[r²SCAN+D3(BJ)-ATM] Rh2ZnGe [P4/mmm]: ΔEf = -0.50 eV atom⁻¹
[HSE] LaCuIn(10-10) surface [P-62m], thickness t = 6.4 Å (remark: doubtful: it includes the strain energy of another functional's geometry): surface energy per unit area = 1.11 J m⁻²
[HSE] Sc6As2S(010) surface [C2/m], thickness t = 7.4 Å: vacuum work function = 3.17 eV
[r²SCAN] Pd3Ag2Al [C2/m], Cd substituting for Al, 1 in 6: electronic density of states near the Fermi level (within about 0.4 eV) = 0.247 states/eV per atom